{"formula": "Rh", "sg": "Fm-3m, No. 225", "case": "point defect Br(i), lowest-energy site, Br coordinated by 6 Rh", "xc": "r2SCAN meta-GGA", "ħω_min of the three Br normal modes (frozen host) [meV]": 36, "intermediate ħω of the three localized Br modes in a rigid host lattice [meV]": 36, "highest vibrational mode energy ħω of Br (host atoms fixed) [meV]": 36}